Calculated properties

According to r²SCAN, substitutional iridium on the niobium site (IrNb) in orthorhombic potassium metaniobate (1 of 6 replaced) has a lattice constant a of 3.978 Å, a lattice constant b of 5.648 Å, a lattice constant c of 5.647 Å, a mean distance from the doped site to its 6 nearest neighbours of 1.977 Å and a change in volume per atom of -2.512 %.
According to r²SCAN, PtRh$_{3}$Sr$_{2}$ (R$\bar{3}$m, no. 166) has a lattice constant a of 5.439 Å and a lattice constant c of 13.45 Å.
According to r²SCAN, substitutional silver on the zinc site (AgZn) (9-fold site) in LaRh$_{2}$Zn$_{5}$ (Immm, no. 71) (1 of 20 replaced) has a lattice constant a of 4.028 Å, a lattice constant b of 7.520 Å, a lattice constant c of 9.265 Å, a mean distance from the doped site to its 9 nearest neighbours of 2.783 Å and a change in volume per atom of 0.786 %.
According to r²SCAN, Al substituting for B in LiBC4N4 (P-43m) (1 in 4) has a lattice constant a of 5.596 Å, a mean distance from the doped site to its 4 nearest neighbours of 1.956 Å and a change in volume per atom of 5.945 %.